Simulation summary

compound; space group; theory; result
ZrTi2Sn; Cmcm; r²SCAN; DOS at EF with SOC 0.52 per eV per atom
YScMgIn; F-43m; r²SCAN; "reflectance at a wavelength of 450 nm 50 %; reflectance at a wavelength of 550 nm 53 %; reflectance at a wavelength of 633 nm 55 %; reflectance at a wavelength of 650 nm 56 %"
orthorhombic CaIn2Ga4; Cmcm; r²SCAN; "reflectance at a wavelength of 450 nm 67 %; reflectance at a wavelength of 550 nm 68 %; reflectance at a wavelength of 633 nm 67 %; reflectance at a wavelength of 650 nm 66 %"
PuS2Br2; C2/m; r2SCAN+rVV10 shifted to the HSE06 gap; "calculated absorption onset relative to the band gap 0.18 eV; threshold energy for direct absorption of 10 per micrometer 1.77 eV; limiting efficiency of a 0.5-micrometre-thick solar cell based on the direct absorption spectrum 27.6 %"